First-principles data

Formula, Space group, System, Theory, Remark, Result, experimental value
monoclinic PtBa6S5, C2/m, "(010)-oriented surface, 20.1 Å slab", HSE12s+SOC, -, ionization potential 4.51 eV, -
B2 ZrZn, -, "neutral O in an interstitial position, 32-atom host supercell", r²SCAN, -, largest shift of a host atom 0.399 Å, -
BaCa3Zr2Ti2O12, R3m, -, rigid-ion Morse (force field), -, highest zone-centre vibration of the computed cell 1025 cm⁻¹, -
Co3Cu, P4/mmm, "(110) surface, 8.7 Å film", MEAM (force field), -, surface energy 1.95 J/m2, -
PtSi, I4/mcm, "(110) surface, 11.6 Å film", MS-PBEl, doubtful: it includes the strain energy of another functional's geometry, surface energy 0.92 J/m2, -
tetragonal Sn5AgSb4, I4/mmm, -, r2SCAN+D3(BJ)-ATM, -, density of states within about 0.2 eV of the Fermi level 0.494 states/eV per atom, -
monoclinic GeSi4C2, Cm, "neutral H in an interstitial position, 42-atom host supercell", SCAN, -, density of states within about 0.4 eV of the Fermi level 0.126 states/eV per atom, -
rhombohedral BiInTl2Br6, R3, "Cd substituting for Tl (site 2 of 2), site fraction 1/8", GGA-PBEsol, "doubtful: the moment doesn't fit the electron count, so bands are partly filled on this k-mesh", net spin moment of the cell 0.750 μB; largest spin moment on one atom 0.171 μB, -
MgRh3Zn2O8, R-3m, "neutral Rh vacancy, 28-atom cell", r2SCAN+D3(BJ)+SOC, -, density of states within about 0.4 eV of the Fermi level 0.525 states/eV per atom, -
tetragonal YSi3, I4/mmm, "Lu substituting for Y (17-fold site), site fraction 1/8", PET-OMat-S (machine-learned potential), -, substitution energy 0.28 eV, -
Pt3SeS3Te2, P3m1, "neutral S interstitial, 36-atom cell, from the pure elements", PET-MAD-S 1.6 (machine-learned potential), doubtful: it includes the strain energy of another functional's geometry, formation energy 1.94 eV, -
CdAs2, P41212, "neutral H interstitial, 24-atom cell", DFT-LDA, -, computed widest gap near the Fermi level 0.506 eV; computed gap between filled and empty levels 0.000 eV, "undoped CdAs2 (tetragonal, I4122): band gap 1.0 eV"
tetragonal MgCaGe, P4/nmm, -, GGA-PBEsol, -, elastic constant C44 34.15 GPa; Poisson's ratio (Hill average) 0.221; longitudinal speed of sound in a polycrystal 5.322 km/s; transverse speed of sound in a polycrystal 3.186 km/s; elastic Debye temperature 368.1 K, -
tetragonal HgCdTe2, I-42d, "Au substituting for Cd, site fraction 1/8", HSE, doubtful, net spin moment of the cell 0.250 μB; largest spin moment on one atom 0.036 μB, -
rhombohedral Ca4N2ClI, R-3m, "C substituting for N, site fraction 1/8", PBEsol+D3, -, net spin moment of the cell 1 μB; largest spin moment on one atom 0.689 μB, -
orthorhombic In4Ni2MgCa, Amm2, "Zr substituting for Ca, site fraction 1/4", GGA-PBEsol, -, density of states within about 0.4 eV of the Fermi level 0.452 states/eV per atom, -
monoclinic PdCaGe, P2_1/c, "(010)-oriented surface, 8.6 Å slab", DFT-LDA, -, density of states within about 0.2 eV of the Fermi level 0.580 states/eV per atom, -
tetragonal Cd2BeSeTe2, I-4m2, -, GGA-PBEsol, -, formation energy -0.39 eV/atom, -
trigonal RuZrI6, P31m, -, r2SCAN+rVV10, -, computed widest gap near the Fermi level 1.396 eV; computed gap between filled and empty levels 1.396 eV, -
CaLa2ZrO6, R3, "Hf substituting for La (site 2 of 2), 1 in 6", GGA-PBEsol, -, lattice constant a 5.876 Å; lattice constant c 14.44 Å; mean distance from the doped site to its 6 nearest neighbours 2.124 Å; change in volume per atom -2.415 %, -
orthorhombic CuPdHf4, Cmmm, "Fe substituting for Cu, site fraction 1/6", MS-PBEl, -, density of states within about 0.4 eV of the Fermi level 0.669 states/eV per atom, -
tetragonal Pt3V2, I4/mmm, "Pd substituting for Pt (next to 8 Pt and 4 V), site fraction 1/15", HSE, -, substitution energy 0.42 eV, -
orthorhombic Rh2B, Pnnm, "(001)-oriented surface, 7.9 Å slab", r²SCAN, -, computed band gap 0.00 eV, -
cubic PuGe3, Pm-3m, "Si substituting for Ge, Si doping level: 8.33%", PBEsol+SOC, not the ground state, "density of states within about 0.4 eV of the Fermi level 1.227 states/eV per atom; net spin moment of the cell 15.88 μB; largest spin moment on one atom 4.026 μB; largest orbital moment on one atom, in size 1.929 μB", -
trigonal NiNaO6I, P312, "(11-20)-oriented surface, 7.4 Å slab", r²SCAN, -, ionization potential 7.13 eV, -
YSi2, P6/mmm, "Pt substituting for Si, 1 in 16", GGA-PBEsol, -, density of states within about 0.4 eV of the Fermi level 0.416 states/eV per atom, -
tetragonal Ga4V2Zr, I4/mmm, "(101)-oriented surface, 4.0 Å slab", PBEsol+DMFT, -, computed band gap 0.00 eV, -
triclinic Al2GaIn3AsSb5, P1, -, HSE, -, mean distance from In to its 4 nearest neighbours 2.789 Å, -
Mn3P, I-4, "(110) surface, 12.4 Å film", GGA-PBEsol, doubtful, surface energy 2.07 J/m2, -
Cd3Zn5Se4Te4, R3m, -, vdW-DF-cx, -, computed gap between filled and empty levels 0.128 eV, -
Pd5In, R32, "Ag substituting for Pd (next to 2 In and 10 Pd), 1 in 20", PET-OMAD-S (machine-learned potential), -, substitution energy 0.13 eV, -
Ti3PdAl2, Cmmm, "(100) surface, 3.8 Å film", GGA-PBEsol, -, density of states within about 0.2 eV of the Fermi level 1.939 states/eV per atom, -